DFT results

the relaxation of a second structure type (r2SCAN) run on fluorite-type PtGa2 (Fm-3m) finished: calculated change of the functional's gap to the rutile form = 0.00 eV, change of volume to the rutile form = 18.3 %
the relaxation of a second structure type (r2SCAN) run on ceria (CeO2) (#225) finished: calculated change of the functional's gap to the rutile form = 0.14 eV, change of volume to the rutile form = 17.6 %
the relaxation of a second structure type (r2SCAN) run on δ-NbH2 finished: calculated change of the functional's gap to the rutile form = 0.00 eV, change of volume to the rutile form = 15.0 %